DFT results

Ge2B2O5 (P1)
functional: r2SCAN meta-GGA
remark: signs depend on the cell's orientation
d11 coefficient: 0.3 pC/N
d12 coefficient: 0.6 pC/N
d13 coefficient: -2.9 pC/N
d14 coefficient: -4.0 pC/N
d15 coefficient: -4.5 pC/N
d16 coefficient: 7.3 pC/N